Within r2SCAN+rVV10 with HSE06 band edges, the CaSnO<sub>3</sub>(010) [Pnma]/HfO<sub>2</sub>(001) [P4<sub>2</sub>/nmc] interface is found to have a valence offset (film less substrate) of 0.503 eV and a conduction offset (film less substrate) of -1.59 eV.
In0.3125Al0.6875As0.6875P0.1875Sb0.125/InAs0.375P0.625 on In0.5625Al0.4375As(001) was studied in HSE06 + spin-orbit coupling, where its electron barrier from the first layer into the second equals -0.711 eV, its hole barrier from the first layer into the second equals 0.0567 eV, its calculated first layer's gap equals 1.61 eV and its calculated second layer's gap equals 0.953 eV.
Ca(OH)<sub>2</sub>/PtSeS bilayer was studied in r2SCAN+rVV10 with HSE06 band edges, where its electron barrier from the lower sheet into the upper equals 3.50 eV.
the Mg(0001) [P6<sub>3</sub>/mmc]/ZnGeP<sub>2</sub>(101) [I-42d] interface was studied in r2SCAN+rVV10 (remark: this method failed a lab check: work of separation), where its work of separation equals 1.33 J/m².
Within r2SCAN+rVV10, F-43m InP(110) on P4/nmm PrSF(001) is found to have a work of separation of 0.741 J/m², a shortest distance across of 2.66 Å and an interface dipole of 0.315 eV.
the GdVO<sub>4</sub>(100) [I4<sub>1</sub>/amd]/Cu<sub>2</sub>ZnSiS<sub>4</sub>(010) [Pmn2<sub>1</sub>] interface was studied in r2SCAN+rVV10 with HSE06 band edges (remark: 4f levels left out), where its valence offset (film less substrate) equals -2.87 eV and its conduction offset (film less substrate) equals -1.11 eV.
MoS<sub>2</sub>(0001) [R3m] contacted by ScGe(111) [Cmcm], coincidence cell 2 was studied in r2SCAN+rVV10 with HSE06 band edges (remark: this method failed a lab check: a barrier's change between two metals on one substrate), where its electron barrier equals 0.379 eV and its hole barrier equals 1.03 eV.
the TiO(20-1) [C2/m]/PbTiO<sub>3</sub>(100) [P4mm] interface was studied in r2SCAN+rVV10, where its shortest distance across equals 1.99 Å and its interface dipole equals -0.788 eV.
Cmcm KCuO2(010) on Fm-3m LiF(100) was studied in r2SCAN+rVV10 with HSE06 band edges, where its valence offset (film less substrate) equals 4.77 eV and its conduction offset (film less substrate) equals -4.14 eV.
Fm-3m MgS(100) on P42/mnm SnO2(100), fit 2 was studied in r2SCAN+rVV10, where its work of separation equals 0.751 J/m², its shortest distance across equals 1.99 Å and its interface dipole equals -1.56 eV.
MgBr<sub>2</sub>/SnS bilayer was studied in r2SCAN+rVV10 with HSE06 band edges, where its electron barrier from the lower sheet into the upper equals 0.791 eV.
Within r2SCAN+rVV10 with HSE06 band edges, the SnS<sub>2</sub>(0001) [P-3m1]/Rb<sub>2</sub>O(111) [Fm-3m] interface is found to have a valence offset (film less substrate) of -1.34 eV and a conduction offset (film less substrate) of -1.81 eV.